Simulation summary

4H-SiC (P63mc), P on C's site next to vanadium (V, which isn't a vacancy) on Si's site, 4H polytype, charge 0, spin 1, on the quasi-cubic site of C and the quasi-cubic site of Si, about C3v symmetry, nucleus: V with 4 C at 1.99 to 2.47 Å and 1 P at 2.28 Å, part of the defect and with the most spin | HSE06 (remark: transition-metal guests' couplings missed their lab check; the orbital term is left out, and may be large) | isotropic ⁵¹V hyperfine coupling a -77.8 MHz | axial ⁵¹V hyperfine coupling b (A∥ = a + 2b) 41.1 MHz
monoclinic ZrO2 (P21/c), vanadium (V, which isn't a vacancy) on Zr's site, charge -2, spin 3/2, about C1 symmetry, nucleus: V with 6 O at 2.05 to 2.30 Å, part of the defect and with the most spin | HSE06 (remark: transition-metal guests' couplings missed their lab check; the orbital term is left out, and may be large) | isotropic ⁵¹V hyperfine coupling a -145 MHz | axial ⁵¹V hyperfine coupling b (A∥ = a + 2b) 5.15 MHz
germanium, vanadium in an interstitial position, at the measured lattice, charge +1, spin 2, about Td symmetry, nucleus: V with 10 Ge at 2.57 to 2.87 Å, part of the defect and with the most spin | HSE06 (remark: transition-metal guests' couplings missed their lab check; a mean over unlike nuclei or directions; the orbital term is left out, and may be large) | isotropic ⁵¹V hyperfine coupling a -69.6 MHz | axial ⁵¹V hyperfine coupling b (A∥ = a + 2b) 0.00 MHz